According to HSEsol, Ta$_{4}$Te$_{5}$Se$_{3}$ (Cm) (remark: doubtful: it includes the strain energy of another functional's geometry) has a ΔH$_{mix}$ relative to TaSe$_{2}$ (P$\bar{3}$m1) and TaTe$_{2}$ (P$\bar{3}$m1) of 6.903 meV atom⁻¹.